Relaxed structures from a DFT study of the reaction O-H* + O-Ta(NMe2)4* → (O)2Ta(NMe2)3* + HNMe2 (later ligand exchange; following O-H* + Ta(NMe2)5 → O-Ta(NMe2)4* + HNMe2; the grafted Ta is bonded to one O of the surface) on Si(100)-(2×1), with one OH and one H on each dimer, and every OH on the same side of the row

They can include metastable forms, forms that only their symmetry keeps from distorting, and reference structures, such as a clean host or a free molecule. Many lattices were held, and may come from another functional. Learned potentials proposed many of the starting structures, and made any amorphous part.

A slab (6 C, 40 H, 3 N, 4 O, 56 Si and 1 Ta atoms), relaxed in r2SCAN+rVV10 with the first 32 atoms held:
110
Lattice="10.8715 0 0 0 10.8715 0 0 0 30" pbc="T T F"
H 0.806 0.806 6.006
H 6.239 0.804 6
H 1.912 1.912 6.006
H 7.35 1.914 6
H 3.524 3.524 6.006
H 8.957 3.522 6
H 4.63 4.63 6.006
H 10.068 4.632 6
H 0.804 6.239 6
H 6.242 6.242 6.006
H 7.348 7.348 6.006
H 1.914 7.35 6
H 3.522 8.957 6
H 8.959 8.959 6.006
H 4.632 10.068 6
H 10.066 10.066 6.006
Si 0 0 6.928
Si 5.436 0 6.928
Si 2.718 2.718 6.928
Si 8.154 2.718 6.928
Si 0 5.436 6.928
Si 5.436 5.436 6.928
Si 2.718 8.154 6.928
Si 8.154 8.154 6.928
Si 4.077 1.359 8.287
Si 9.513 1.359 8.287
Si 1.359 4.077 8.287
Si 6.795 4.077 8.287
Si 4.077 6.795 8.287
Si 9.513 6.795 8.287
Si 1.359 9.513 8.287
Si 6.795 9.513 8.287
Si 8.134 0.024 9.646
Si 5.471 2.7 9.638
Si 10.846 2.74 9.64
Si 8.161 5.414 9.645
Si 2.696 5.462 9.643
Si 0.023 8.146 9.645
Si 5.412 8.174 9.645
Si 2.737 10.835 9.64
Si 1.346 1.339 10.905
Si 4.1 4.09 10.906
Si 6.774 6.787 10.937
Si 9.518 9.527 10.936
Si 6.803 1.364 11.082
Si 9.498 4.073 11.071
Si 1.366 6.813 11.074
Si 4.072 9.499 11.085
Si 2.767 2.67 12.159
Si 8.174 8.129 12.225
Si 10.862 0.023 12.282
Si 5.408 5.447 12.291
Si 10.867 5.444 12.431
Si 8.157 2.718 12.498
Si 2.725 8.145 12.512
Si 5.443 10.861 12.459
Si 1.466 3.987 13.546
Si 4.019 1.415 13.703
Si 6.72 4.147 13.74
Si 9.453 6.846 13.727
Si 6.871 9.419 13.679
Si 1.294 9.594 13.741
Si 9.581 1.321 13.809
Si 4.112 6.713 13.836
Si 2.219 0.529 14.935
Si 0.576 2.309 14.906
Si 4.925 3.203 14.929
Si 7.654 5.938 14.949
Si 10.365 8.656 14.926
Si 8.627 10.338 14.941
Si 3.139 4.84 14.955
Si 5.953 7.67 14.973
H 2.591 0.196 16.346
H 5.286 2.793 16.32
H 8.039 5.566 16.347
H 10.708 8.295 16.336
O 0.397 3.012 16.388
O 2.451 4.94 16.44
O 5.571 8.174 16.512
O 8.017 10.595 16.482
H 6.139 8.881 16.844
H 8.598 0.168 17.108
H 9.594 2.131 17.573
Ta 1.249 4.084 17.768
H 1.326 7.835 17.921
H 2.652 6.694 18.161
H 4.104 4.92 18.293
H 9.904 7.133 18.284
N 0.719 5.879 18.447
C 1.667 6.983 18.527
H 4.894 3.366 18.589
C 9.649 2.291 18.651
N 2.793 3.333 18.758
H 9.561 5.478 18.819
C 4.068 4.018 18.905
C 10.276 6.298 18.896
H 8.686 2.705 18.99
N 10.741 3.187 18.96
H 3.589 1.408 19.072
H 9.772 1.319 19.161
H 1.843 1.555 19.36
C 2.801 2.064 19.468
H 1.766 7.33 19.567
H 10.308 6.645 19.94
H 4.244 4.297 19.955
C 10.778 3.45 20.39
H 3.001 2.214 20.54
H 0.723 4.131 20.642
H 9.836 3.902 20.738
H 0.048 2.518 20.959

A slab (6 C, 40 H, 3 N, 4 O, 56 Si and 1 Ta atoms), relaxed in r2SCAN+rVV10 with the first 32 atoms held:
110
Lattice="10.8715 0 0 0 10.8715 0 0 0 30" pbc="T T F"
H 0.806 0.806 6.005
H 6.239 0.804 6
H 1.912 1.912 6.005
H 7.35 1.914 6
H 3.524 3.524 6.005
H 8.957 3.522 6
H 4.63 4.63 6.005
H 10.068 4.632 6
H 0.804 6.239 6
H 6.242 6.242 6.005
H 7.348 7.348 6.005
H 1.914 7.35 6
H 3.522 8.957 6
H 8.959 8.959 6.005
H 4.632 10.068 6
H 10.066 10.066 6.005
Si 0 0 6.928
Si 5.436 0 6.928
Si 2.718 2.718 6.928
Si 8.154 2.718 6.928
Si 0 5.436 6.928
Si 5.436 5.436 6.928
Si 2.718 8.154 6.928
Si 8.154 8.154 6.928
Si 4.077 1.359 8.287
Si 9.513 1.359 8.287
Si 1.359 4.077 8.287
Si 6.795 4.077 8.287
Si 4.077 6.795 8.287
Si 9.513 6.795 8.287
Si 1.359 9.513 8.287
Si 6.795 9.513 8.287
Si 8.134 0.024 9.644
Si 5.473 2.699 9.639
Si 10.845 2.739 9.642
Si 8.161 5.412 9.643
Si 2.695 5.462 9.64
Si 0.022 8.148 9.644
Si 5.412 8.174 9.645
Si 2.736 10.836 9.637
Si 1.345 1.335 10.905
Si 4.096 4.089 10.903
Si 6.78 6.788 10.932
Si 9.521 9.534 10.936
Si 6.808 1.364 11.083
Si 9.494 4.07 11.073
Si 1.362 6.81 11.069
Si 4.072 9.505 11.08
Si 2.765 2.667 12.157
Si 8.179 8.132 12.219
Si 10.859 0.029 12.291
Si 5.412 5.445 12.279
Si 10.862 5.441 12.428
Si 8.163 2.711 12.511
Si 2.717 8.152 12.496
Si 5.446 10.864 12.456
Si 1.446 3.969 13.541
Si 4.021 1.416 13.701
Si 6.714 4.143 13.737
Si 9.46 6.856 13.724
Si 6.889 9.435 13.67
Si 1.289 9.589 13.739
Si 9.592 1.324 13.837
Si 4.114 6.728 13.805
Si 2.232 0.513 14.927
Si 4.91 3.217 14.929
Si 3.128 4.857 14.896
Si 7.65 5.944 14.922
Si 5.968 7.683 14.935
Si 10.368 8.655 14.946
Si 0.596 2.298 14.954
Si 8.632 10.352 14.97
H 2.638 0.155 16.32
H 5.246 2.847 16.34
H 8.009 5.603 16.332
H 10.735 8.27 16.345
O 0.502 2.979 16.443
O 2.424 5.03 16.377
O 5.713 8.301 16.474
O 8.115 10.722 16.507
H 7.394 10.161 16.82
H 5.255 7.729 17.098
H 3.278 6.73 17.53
Ta 1.371 4.176 17.768
H 8.515 4.067 17.89
H 9.652 2.758 18.217
H 0.562 1.31 18.288
H 9.201 6.388 18.265
C 9.348 3.754 18.536
N 10.452 4.702 18.461
H 2.117 0.534 18.612
C 3.132 6.683 18.611
N 2.137 2.638 18.752
H 10.849 6.735 18.815
C 1.457 1.361 18.909
N 2.274 5.567 18.943
C 10.028 6.022 18.889
H 2.692 7.637 18.942
H 4.067 1.85 19.052
H 4.112 6.595 19.111
H 3.916 3.595 19.339
C 3.411 2.636 19.452
H 8.967 3.69 19.566
H 9.67 6.001 19.93
H 1.168 1.2 19.958
C 2.037 5.532 20.377
H 3.27 2.436 20.526
H 1.4 4.687 20.648
H 1.547 6.454 20.725
H 2.984 5.439 20.931
